First-principles data

MoOCl3* → MoOCl2* + Cl* on Mo(110) already carrying 14.3 × 10¹⁴ Zn adatoms/cm², A = 1.12 nm² / harmonic transition-state theory on optB88-vdW//rev-vdW-DF2 (remark: the same calculation in rev-vdW-DF2 missed its lab check on clean surfaces' barriers; may be too fast, as any rise to the separated fragments isn't counted) / log10 of the forward rate constant in s⁻¹ at 200 °C 10.4 / log10 of the forward rate constant in s⁻¹ at 300 °C 10.8 / log10 of the forward rate constant in s⁻¹ at 400 °C 11.1 / base-10 logarithm of the reactive sticking coefficient at 300 °C 0.0
Mg- and Mo-codoped o-ZrO2 (Pca2₁), Mg at 3.12% and Mo at 3.12% of the cation sublattice, zero stress, one Zr30MgMoO64 SQS supercell, coherent switching path through the t-phase / r2SCAN+rVV10 / mean anion displacement between the two polarization states, relative to the cations 0.561 angstrom / Z* of an anion averaged over its travel -1.98 e
amorphous oxide with a metal composition of In:Ga:Zn = 1:3:2, O atom (bonded to 1 In, 2 Ga and 1 Zn at 1.85 to 2.42 Å), melt-quench model no. 8, without defects / LAK on r2SCAN geometries (remark: such values missed their lab check; a learned potential made the glass) / NQCC C_Q for ¹⁷O 2.76 MHz
Ru replacing Si at the (211) twin in C11b-structured MoSi2, one segregated atom for every 0.85 nm² of boundary / PBEsol (remark: not checked against measurements) / Rice-Wang change in cleavage work per impurity atom (negative when embrittling), impurity left in place on cleavage 1.17 eV
monoclinic ZrO2 (P21/c, #14), Ga–C complex (Ga_Zr–C_O), charge 0, spin 1/2, on the O site with 3 Zr at a mean 2.09 Å, about C1 symmetry, nucleus: C with 1 O at 1.43 Å, 1 Ga at 1.92 Å and 2 Zr at 2.21 to 2.76 Å, part of the defect and with the most spin / DD-PBE0 on HSE06 geometries (remark: this charge is never the stable one) / isotropic ¹³C hyperfine coupling constant 95.8 MHz / dipolar ¹³C hyperfine coupling constant T (A∥ = a_iso + 2T) 66.3 MHz / atomic spin population (Voronoi partitioning) 0.718 electrons
cubic Y2O3 (Ia-3), Zn on Y's site, on the Y site with 6 O neighbours at a mean 2.28 Å, net spin 1 μB at charge -2 and 0 μB at charge -3 / r2SCAN (remark: it has rearranged away from the named sites; one charge is never the lowest (negative U); such barriers missed their lab check, and real ones can be far lower) / classical barrier to electron trapping by the defect in charge state -2, from configuration-coordinate curves 0.23 eV / electron capture barrier from Marcus theory (initial charge state -2) 0.20 eV
4H-SiC (P63mc), B on Si's site next to Be on Si's site, 4H polytype, charge -1, C1 symmetry, atom: the defect's B, with 4 C as neighbours / r2SCAN / highest local vibrational mode (LVM) frequency with only this atom allowed to move 778 cm^-1 / middle principal Einstein frequency of the atom with the rest of the lattice held fixed 653 cm^-1 / lowest principal Einstein frequency of the atom with the rest of the lattice held fixed 429 cm^-1
InGaZnO4 (amorphous, surface OH: 6.9 nm⁻²), band of the O-H stretch of hydrogen-bonded OH bonded to Ga and In (the lower in wavenumber of 2 such; one mode per cell) at the reacting site before the step O-H* + O-SiH2(NEt2)* → (O)2SiH2* + HNEt2 (earlier: SiH2(NEt2)2 binds at O-H and loses NEt2 as HNEt2), simulation cell of 1.2 nm² / PBEsol (remark: not checked against measurements; one small patch, and a learned potential made the glass) / per-cell infrared absorption intensity for light polarized normal to the surface 280 km/mol
interstitial O in amorphous In-Zn oxide (In:Zn = 1:1), at a site where it rests at charge 0 as a peroxide ion, with O bonded to Zn at 1.96 Å, Zn at 2.09 Å, and O bonded to Zn at 2.06 Å, In at 2.13 Å / r2SCAN (remark: a learned potential made the glass; not checked against measurements, and a related check on crystals missed; a single hole may be bound too weakly; one site in one model) / (−1/0) thermodynamic transition level below the conduction band edge 0.30 eV / (−2/−1) thermodynamic transition level below the conduction band edge 0.39 eV / (−1/0) thermodynamic transition level above the valence band edge 0.53 eV / (−2/−1) thermodynamic transition level above the valence band edge 0.44 eV
anatase TiO2 (I41/amd) doped with Ge on 6.25% of the Ti sites (1.8×10²¹ cm⁻³), periodic dopants in the neutral charge state, lattice vectors of the r2SCAN-relaxed undoped host, spin-orbit effects omitted / LAK on r2SCAN geometries (remark: not checked against measurements) / conduction band velocity normalized to the undoped band's at the level one electron per dopant would reach (corrected for the dopant array's band folding) 0.98 / unfolded CB spectral weight at E_F assuming 1 e⁻ per dopant 89 % / projection of the conduction band onto Ge atoms at the Fermi energy for one electron per dopant atom 0.0 % / replaced-atom character of the undoped conduction band at the energy corresponding to a filling of one electron per dopant 6.0 %
amorphous Ga-Zn-O with Ga:Zn = 1:2, Ga atom (bonded to 4 O; 2.71 Å from the defect) at interstitial H (charge -1; as a hydroxyl; nearest metals Zn at 2.5 Å, Ga at 2.5 Å, Zn at 2.6 Å, Ga at 2.7 Å and Zn at 2.8 Å) / r2SCAN (remark: such values missed their lab check; a learned potential made the glass; it may ionize in a larger cell; metals trap two of the electrons, and in HSE06 such forms are almost never as stable as charge +1) / gallium-71 quadrupolar coupling C_Q 9.4 MHz / EFG asymmetry parameter η 0.67
OsSi (Pm-3m, #221), suspended (110)-oriented film, 0.62 nm in thickness,, 3 atomic layers thick, [1-10] transport direction, T = 300 K / r2SCAN (remark: not checked against measurements) / Sharvin conductance per unit width 6.31 G₀/nm / G_ballistic/A 0.784 ×10¹⁵ S/m² / ballistic conductance per unit area relative to bulk 1.72 / σ/σ_bulk (same constant τ) 1.12
SiO2 on Ge(001), O atom (bonded to 1 P at 1.61 Å and 1 Si at 1.64 Å with an angle of 140°; bonded to the added P; 0.8 Å into the amorphous SiO2 from the interface) at a Ge dangling bond (backed by two Ge and one O) with P in place of the Ge (charge 0; 0.6 Å into the Ge from the interface) in a stack / HSE06 ΔSCF (remark: atoms' shifts narrowly missed their lab check; one small model of the interface) / O 1s core-level shift relative to the same atom in the defect-free structure 0.91 eV
clean aluminum (111) surface, ordered monolayer of the phosphonic acid C6H7O3P (R-PO(OH)2 → RPO3H* + ½ H2, R = phenyl), areal density 4.15 nm⁻², 2-molecule supercell / optB88-vdW on rev-vdW-DF2 geometries (remark: not checked against measurements; a thicker slab binds a little more weakly) / ΔE_rxn per molecule (vs uncoated surface + gas, negative if favourable) -3.11 eV
HCOOH* → CHOH* + O* on Ru(0001) at a p-cymene precoverage of 0.6 nm⁻², 1.59 nm² cell, cymene: p-cymene / rev-vdW-DF2 / O-C bond length in the transition state (breaking bond) 1.77 angstrom / magnitude of the imaginary frequency at the transition state in the rigid-slab approximation 291 cm^-1 / q_ads(TS), net Bader charge -0.69 e / ZPE correction to the forward barrier -0.03 eV
the reaction SiH3N(CH3)2* → N(CH3)2* + SiH3* on Si-terminated NbSi2(10-12) precovered with 16.9 Nb per nm², 1.53 nm² cell / optB88-vdW//rev-vdW-DF2 (remark: the same calculation in rev-vdW-DF2 missed its lab check on clean surfaces' barriers; the surface itself rearranges; the layer rearranges into a lower form than its reference; an adsorbed state may be short-lived; it may split as it lands; counts from the reactant's rearranged layer; the layer is metastable; only an estimate, as no saddle converged) / reaction barrier measured from the adsorbed reactant 0.19 eV
free-standing ZrO2 slab (parent phase: tetragonal P42/nmc, orientation: (101), cation layers: 6), 2 Dy on Zr sites and 1 O vacancy per 45 Å² cell, dopants in the innermost layers, clean surfaces, indices of the 3.6 × 3.6 × 5.2 Å bulk cell / r2SCAN+rVV10 (remark: not checked against measurements; the doped film is only metastable) / mean CN_eff(Dy) 7.6 / average bond length d_avg at the Dy site 2.325 angstrom / average q_Bader(Dy) 2.13 e / minimum Dy–Dy separation 3.58 angstrom / minimum distance between Dy and the oxygen vacancy 4.04 angstrom / bond-vector change averaged over bonds far from the dopants 0.12 angstrom
reaction Ir(MeCp)(chd)* → Ir(MeCp)* + chd* on Ir(111) precovered with 3.7 NH per nm², 1.61 nm² cell, chd: 1,3-cyclohexadiene / r2SCAN+rVV10//rev-vdW-DF2 (remark: the same calculation in rev-vdW-DF2 missed its lab check on clean surfaces' barriers; the layer has a lower arrangement that the search missed; the search may have missed a lower arrangement of the layer; the path may rise further; only an estimate, as no saddle converged) / reaction barrier measured from the adsorbed reactant 1.02 eV / transition-state energy relative to the gas-phase reactant -0.16 eV
amorphous oxide with a metal composition of In:Ga:Zn = 1:3:6, random O atom, defects: none / r2SCAN with half a core hole (remark: such values missed their lab check; a learned potential made the glass) / site-averaged oxygen K-edge X-ray absorption onset for the 6 atoms bound to 1 indium and 3 zinc (taken at 0.25 Mb after 1 eV broadening and calibration to the experimental peak of ZnO) 531.76 eV / mean O K-edge absorption onset over the 3 sites bonded to 4 Zn (cross-section threshold 0.25 Mb, 1 eV broadening, calibrated to the measured ZnO peak) 532.12 eV / center of gravity of the O K-edge absorption from 528 to 548 eV (mean of 64 sites, 1 eV broadening, energy scale calibrated to the measured ZnO peak) 538.92 eV / lowest O K-edge XAS centroid among 64 sites (528–548 eV window, 1 eV broadening, aligned to the experimental peak of ZnO) 538.35 eV / max E_centroid across 64 sites for O K-edge XAS (528–548 eV, 1 eV broadening, calibrated on the measured ZnO peak) 539.44 eV / 1-sigma spread of the intensity-weighted mean energy of the O K-edge absorption over 64 sites 0.24 eV
the reaction CHC* → CH* + C* on Al/Cu-terminated θ-CuAl2(101) / r2SCAN+rVV10//rev-vdW-DF2 (remark: the same calculation in rev-vdW-DF2 missed its lab check; the saddle has no imaginary mode on a rigid slab; the surface itself rearranges) / reaction barrier measured from the adsorbed reactant 1.30 eV
gaseous Si(OMe)3(OAc), name: (acetato)trimethoxysilane / binary-encounter-Bethe (BEB) theory on Hartree-Fock orbitals with an ωB97M-V threshold (remark: not checked against measurements) / electron-impact TICS at 12 eV 0.274 Å² / electron-impact TICS at 15 eV 1.43 Å²
Ni (Fm-3m), step along [010] on the (100) surface, unreconstructed, one layer high / PBEsol (remark: the same calculation in r2SCAN+rVV10 missed its lab check) / ratio of this step's formation energy per unit length to that of the step along [011] 1.35 / E_step per unit length (extrapolated to L → ∞ from terrace widths L = 5.2–12.1 Å) 115.9 meV/Å
Zr–N bond cleavage in Zr(OH)3-NHZr(OH)3 (a cluster model of an oxidized zirconium nitride surface) by HCl in aqueous solution, extra explicit H2O: 3, etchant: 1 mol/L, preassociated, pathway: metal binds incoming ligand first / B3LYP-D4/C-PCM (remark: this method missed its lab check; the metal has fewer neighbors than in many solids, so may react far more easily than its film; the metal may hold too few waters; ωB97M-V's barriers on metals are below measured ones; forms with a further bridge, which can be much lower, were left out) / rise in G at 25 °C evaluated between the same two points as the ωB97M-V barrier 45.3 kJ mol⁻¹
Ge (Fd-3m, #227), Ge-site Au at a perfect (undissociated) screw dislocation, Burgers vector 1/2⟨110⟩, line along ⟨110⟩, core structure: glide set, reconstructed with a double period, one defect per 16.1 Å of line / r2SCAN (remark: this method missed its lab check in Si) / E_b to the dislocation (q = 0, E_b > 0 attractive) 1.36 eV